DFT results

SrRuP [P4/nmm, #129], Vac_Sr⁰ defect, 24-atom cell, from the pure elements by r²SCAN → defect formation enthalpy ΔH_f 2.32 eV
RbCu₂VS₄ [Ama2, #40], Cl_S defect (next to 2 Cu and 1 V), 1 in 16 by r²SCAN+D3(BJ) → substitutional energy 0.21 eV